Calculated properties

| compound | symmetry | method | remark | result |
|---|---|---|---|---|
| Pd2P4S5O7 | P1, No. 1 | DFT (PBEsol) | - | hole mass (harmonic mean over directions) 2.637 m_e; shear modulus (Hill average) 20.79 GPa; Young's modulus (Hill average) 51.90 GPa; highest zone-centre vibration of the computed cell 1141 cm⁻¹; Poisson's ratio (Hill average) 0.248; longitudinal speed of sound in a polycrystal 4.233 km/s |
| Bi2ZrO5 | Cmc21 | DFT (LDA) | doubtful | hole mass (harmonic mean over directions) 1.336 m_e |
| Ba4MgS5 | R-3m, No. 166 | r2SCAN+D3(BJ) | - | hole mass (harmonic mean over directions) 0.862 m_e |
| NbVO5 | Pmn21, No. 31 | HSE06+D3(BJ) | - | hole mass (harmonic mean over directions) 2.079 m_e; shear modulus (Hill average) 46.98 GPa; Young's modulus (Hill average) 125.2 GPa; highest zone-centre vibration of the computed cell 1054 cm⁻¹; Poisson's ratio (Hill average) 0.332; longitudinal speed of sound in a polycrystal 6.722 km/s |
| Rb2TlInO4 | P2/m, No. 10 | DFT (PBEsol) | doubtful | hole mass (harmonic mean over directions) 1.187 m_e |
| AuGaSe2 | I-42m, No. 121 | TASK | - | hole mass (harmonic mean over directions) 0.548 m_e |
| AlNbO4 (aluminum niobate) | C2/c, No. 15 | DFT (PBEsol) | - | hole mass (harmonic mean over directions) 1.011 m_e; shear modulus (Hill average) 56.47 GPa; Young's modulus (Hill average) 156.9 GPa; Poisson's ratio (Hill average) 0.389; longitudinal speed of sound in a polycrystal 7.655 km/s |
| RbTlTe | R3m, No. 160 | revTPSS | - | hole mass (harmonic mean over directions) 0.738 m_e |